Calculated properties

Q: What does DFT (r2SCAN) give for the (110) facet of NiRu (P4/mmm, No. 123) (5.4 Å thick film) (remark: doubtful: it includes the strain energy of another functional's geometry)?
A: The surface energy is 2.82 J/m².

Task: estimate the r²SCAN+D3(BJ) result for the (11-20) facet of InGaNAs (P3m1, No. 156) (3.6 Å thick film) (remark: doubtful: it includes the strain energy of another functional's geometry).
Answer: surface energy 0.12 J/m²